We ran DFT-PBEsol on the (11-20) facet of MgPb2S2Se (P3m1, #156) (d_slab = 4.1 Å) and found that its valence band maximum below the vacuum level is 5.26 eV.

We ran mBEEF on the (11-20) facet of MgPbSe2 (R3m, #160) (d_slab = 10.0 Å) and found that its calculated smallest direct gap is 2.230 eV.

We ran DFT-r2SCAN on the Bi_Mg defect in Mg2Cd3HgTe6 (P-4m2, #115) (1 in every 8 substituted) (remark: doubtful) and found that its substitution energy E_sub is 3.11 eV.

We ran DFT-r2SCAN on Ti5Si4 (P4_12_12, #92) and found that its D(E) averaged from about 0.4 eV below to about 0.4 eV above EF is 0.598 states/eV per atom.

When Cu3HgCo4S8 (R-3m, #166) is calculated with PET-OMat-S (machine-learned potential), the G_VRH is 30.21 GPa, the Hill-averaged Young's modulus is 81.70 GPa, the c11 is 130.2 GPa, the c12 is 48.43 GPa, the c13 is 61.51 GPa and the c33 is 280.7 GPa.

When V2PdAgS4 (P-3m1, #164) is calculated with DFT-r2SCAN, the a-axis lattice constant is 3.169 Å and the lattice constant c is 15.18 Å.

We ran rVV10 on P substituting for Te in YSiTe3 (P-31m) (1 in 18) and found that its calculated largest energy gap near the Fermi level is 0.601 eV and its calculated energy of the lowest unoccupied state relative to the highest occupied state is 0.000 eV.

We ran DFT-PBEsol on YZrHCl (R3m) and found that its ΔEf is -0.79 eV/atom.

We ran DFT-HSE06 on the (11-20) facet of Mg2Pb2SnS5 (R-3m, #166) (d_slab = 7.9 Å) and found that its electron affinity χ is 3.06 eV.

When the (101) facet of ScHf4Zn5 (P4/mmm, #123) (d_slab = 9.6 Å) is calculated with PET-OMAD-S (machine-learned potential), the E_surf is 1.93 J/m2.

We ran DFT (LDA) on the (110) facet of Ru2CoNi2Al5 (P4mm, #99) (d_slab = 6.2 Å) (remark: doubtful: it includes the strain energy of another functional's geometry) and found that its E_surf is 2.46 J/m2.

When the (110) facet of NbMo (Pm-3m, #221) (d_slab = 13.6 Å) is calculated with DFT (LDA), the work function Φ is 4.77 eV.

We ran DFT-r2SCAN on Y2Cu4Al3Ga (Amm2, #38) and found that its D(E) averaged from about 0.4 eV below to about 0.4 eV above EF is 0.423 states/eV per atom.

When the B_i^{0} defect in Au2Ag3 (C2/m, #12) (periodic cell with 30 atoms) is calculated with SG4, the D(E) averaged from about 0.4 eV below to about 0.4 eV above EF is 0.288 states/eV per atom.

When the Ge_Bi defect (site 2 of 2) in barium bismuth oxide (P-1, #2) (1 in every 6 substituted) is calculated with DFT-PBEsol, the D(E) averaged from about 0.4 eV below to about 0.4 eV above EF is 0.105 states/eV per atom.

When K substituting for Rb in RbBi2 (Fd-3m) (25% K) is calculated with DFT-PBEsol (remark: doubtful: the k-mesh, or the interpolation on it, may be too coarse), the D(E) averaged from about 0.4 eV below to about 0.4 eV above EF is 0.543 states/eV per atom.